DFT results

L12 Pd3V, lutetium-for-vanadium substitution (Lu_V), 1/8 substitution
functional: r2SCAN meta-GGA
remark: doubtful
substitutional energy: -2.51 eV

Ti3AlC2 (space group P63/mmc), Pt substituting for Al, 1 in 8
functional: r2SCAN meta-GGA
substitutional energy: -0.27 eV

Li3K2I5 (space group C2/m), sodium-for-lithium substitution (NaLi) (4-fold site), 1/9 substitution
functional: PBEsol+D3(BJ)
remark: doubtful: it includes the strain energy of another functional's geometry
substitutional energy: 0.08 eV

L12 Cu3Au, tungsten-for-copper substitution (WCu), 1/24 substitution
functional: PET-OMAD-S (machine-learned potential)
substitutional energy: 1.99 eV

CuPd2Co3Se8 (space group R3m), bismuth-for-palladium substitution (BiPd) (4-fold site), 1/4 substitution
functional: DFT (PBEsol)
substitutional energy: 1.63 eV

BaSi2-type strontium digermanide, calcium-for-strontium substitution (CaSr) (9-fold site), 1/8 substitution
functional: r²SCAN+D3(BJ)-ATM+SOC
substitutional energy: 0.18 eV

Bi2Pd4Hf3Sb2 (space group Fmm2), tantalum-for-hafnium substitution (TaHf) (site 2 of 2), 1/9 substitution
functional: DFT (PBEsol)
substitutional energy: 2.17 eV

Cu3N (copper nitride) (space group Pm-3m), magnesium-for-copper substitution (MgCu), 1/24 substitution
functional: vdW-DF-C09
remark: doubtful: it includes the strain energy of another functional's geometry
substitutional energy: -0.71 eV

SnGe6Si9 (space group Pm), lead-for-silicon substitution (PbSi) (site 1 of 9), 1/18 substitution
functional: HSE06 hybrid DFT
remark: doubtful: it includes the strain energy of another functional's geometry
substitutional energy: 1.03 eV

Al5AgCoRu3 (space group Cm), iridium-for-ruthenium substitution (IrRu) (next to 1 Ag, 7 Al, 2 Co and 4 Ru), 1/9 substitution
functional: HSE06 hybrid DFT
remark: doubtful: it includes the strain energy of another functional's geometry
substitutional energy: -0.28 eV

WP2 (tungsten diphosphide) (space group Cmc2_1), tin-for-phosphorus substitution (SnP) (4-fold site), 1/24 substitution
functional: r2SCAN meta-GGA
substitutional energy: 2.19 eV

In6ZrMg (space group P4/mmm), copper-for-magnesium substitution (CuMg), 1/4 substitution
functional: vdW-DF3-opt1
remark: doubtful: it includes the strain energy of another functional's geometry
substitutional energy: 0.90 eV

Zn4AuRh3 (space group Pmmm), lithium-for-zinc substitution (LiZn) (next to 4 Au and 4 Rh), 1/16 substitution
functional: HSE06 hybrid DFT
substitutional energy: 0.17 eV

stannite ZnCu2SiTe4 (space group I-42m), scandium-for-zinc substitution (ScZn), 1/5 substitution
functional: SevenNet-l3i5 (machine-learned potential)
substitutional energy: -1.12 eV

Au2YMg (space group P6_3/mmc), lithium-for-magnesium substitution (LiMg), 1/8 substitution
functional: SCAN+rVV10
remark: doubtful: it includes the strain energy of another functional's geometry
substitutional energy: 0.38 eV

Ni2Ag2In5Bi (space group P3m1), Pb substituting for In (6-fold site), 1 in 15
functional: DFT (PBEsol)
substitutional energy: 0.57 eV

alpha-Ta2C (space group P-3m1), Na substituting for Ta, 1 in 18
functional: r2SCAN meta-GGA
substitutional energy: 4.51 eV

Al2RaTe4 (space group I422), cesium-for-radium substitution (CsRa), 1/4 substitution
functional: PET-MAD-S 1.6 (machine-learned potential)
substitutional energy: 1.29 eV

Pd5La3Si (space group C2/m), platinum-for-palladium substitution (PtPd) (12-fold site), 1/20 substitution
functional: r2SCAN meta-GGA
substitutional energy: -0.55 eV

zinc-blende InAs (space group F-43m), Mo substituting for In, 1 in 16
functional: PET-OMat-S (machine-learned potential)
substitutional energy: 2.30 eV

Pt2Tl2O7 (space group Fd-3m), lead-for-thallium substitution (PbTl), 1/8 substitution
functional: HSE06 hybrid DFT
remark: doubtful: it includes the strain energy of another functional's geometry
substitutional energy: 0.15 eV

ZrS3 (space group P21/m), Ge substituting for S (site 2 of 3), 1 in 24
functional: r²SCAN+D3(BJ)
remark: doubtful
substitutional energy: 2.55 eV

B2 cobalt aluminide (space group Pm-3m), copper-for-cobalt substitution (CuCo), 1/16 substitution
functional: DFT (PBEsol)
substitutional energy: 1.08 eV

Cu3LaGe2 (space group P6_3/mmc), gallium-for-germanium substitution (GaGe), 1/12 substitution
functional: r²SCAN+D3(BJ)-ATM
substitutional energy: 0.08 eV